crystal; system; functional; remark; result
amorphous InGaZnO4 of low density (5.24 g/cm³); "In atom (bonded to 5 O; 2.68 Å from the defect) at interstitial H (charge -1; as H on metal; nearest metals Ga at 1.6 Å, In at 2.7 Å, Ga at 2.7 Å, Ga at 2.9 Å and Zn at 2.9 Å)"; DFT-r2SCAN; "such values missed their lab check, which had only other elements; a learned potential made the glass; usually not the lowest form at this charge"; "quadrupole coupling C_Q of ¹¹⁵In -381 MHz; field-gradient asymmetry η 0.46"
glassy In2O3; In atom (bonded to 5 O at 2.09 to 2.22 Å), melt-quench model no. 1, without defects; DFT-r2SCAN; "such values missed their lab check, which had only other elements; a learned potential made the glass"; "quadrupole coupling C_Q of ¹¹⁵In 196 MHz; field-gradient asymmetry η 0.87"
amorphous In-Ga oxide (In:Ga = 3:1); "In atom (neighbours O at 2.10, 2.10, 2.12, 2.17 and 2.21 Å; nearest metal In at 3.17 Å; 2.52 Å from the defect) at an O vacancy (charge +2; the missing O was bonded to 3 In and 1 Ga; nearest metals Ga at 1.9 Å, In at 2.3 Å, In at 2.5 Å, In at 2.5 Å and In at 3.4 Å)"; DFT-r2SCAN; "such values missed their lab check, which had only other elements; a learned potential made the glass; includes a lasting rearrangement of the glass"; "quadrupole coupling C_Q of ¹¹⁵In 304 MHz; field-gradient asymmetry η 0.46"
a-InGaZnO (In:Ga:Zn = 2:1:1); "In atom (bonded to 6 O; 3.79 Å from the defect) at an O vacancy (charge 0; the missing O was bonded to 1 In and 2 Ga; nearest metals Ga at 1.6 Å, Ga at 1.6 Å, In at 2.1 Å, Zn at 3.2 Å and In at 3.2 Å)"; LAK on r2SCAN geometries; "such values missed their lab check, which had only other elements; a learned potential made the glass"; quadrupole coupling C_Q of ¹¹⁵In -98 MHz
a-InGaZnO (In:Ga:Zn = 10:1:1); In atom (bonded to 6 O at 2.12 to 2.31 Å), melt-quench model no. 2, without defects; DFT-r2SCAN; "such values missed their lab check, which had only other elements; a learned potential made the glass"; "quadrupole coupling C_Q of ¹¹⁵In 166 MHz; field-gradient asymmetry η 0.56"
a-InGaZnO (In:Ga:Zn = 3:1:2); "In atom (bonded to 5 O; 3.59 Å from the defect) at interstitial H (charge -1; as a hydroxyl; nearest metals Ga at 2.4 Å, In at 2.6 Å, In at 2.7 Å, Zn at 3.3 Å and In at 3.6 Å)"; DFT-r2SCAN; "such values missed their lab check, which had only other elements; a learned potential made the glass; it may ionize in a larger cell; metals trap two of the electrons, and in HSE06 such forms are almost never as stable as charge +1"; "quadrupole coupling C_Q of ¹¹⁵In -209 MHz; field-gradient asymmetry η 0.38"